crystal & system & method & remark & result \\
\hline
S-covered Rh(111) at a coverage of 4.0 S atoms/nm², starting from the clean surface & reaction 1/2 S2(g) → S(surface), 0.75 nm² slab cell & r²SCAN+rVV10 & this method missed its lab check; r2SCAN+rVV10's magnetism here may be an artefact & coverage-averaged reaction energy, 0 → this coverage -3.28 eV; mean energy of reaction for raising the coverage from 1.3 per nm² to this value -3.26 eV \\
outward N diffusion at CoSi(100) (Co/Si termination) & adsorbate density 10.3 N nm⁻² (8/cell), subsurface-to-surface path of the weakest-bound atom between its lowest-energy sites, initial depth up to 2.15 Å, remaining adsorbates on the surface & rev-vdW-DF2 & not checked against measurements; metastable, as a structure with a displaced host atom lies lower; a whole plane shifted sideways, so it may depend on the slab's size; the saddle leads to a state with a displaced host atom; not the effective barrier, as the route passes a lower minimum that would trap the atom & ETS − EIS without zero-point energy 0.53 eV \\